{"compound": "monoclinic HfO2", "system": "N substituting for O neighboring N substituting for O, charge +2, spin 1, on the O site with 3 Hf at a mean 2.08 Å and the O site with 3 Hf at a mean 2.08 Å, about C1 symmetry, nucleus: Hf with 5 O at 2.01 to 2.16 Å and 2 N at 2.22 to 2.35 Å, 2.22 Å from the atom with the most spin", "method": "hybrid DFT (HSE06)", "remark": "the isotropic part lacks core polarization", "¹⁷⁷Hf A-tensor eigenvalue of smallest magnitude [MHz]": -6.12, "hafnium-177 hyperfine interaction tensor eigenvalue with the middle absolute value [MHz]": -20.0, "¹⁷⁷Hf HFC principal value Aii (greatest in magnitude) [MHz]": -21.0}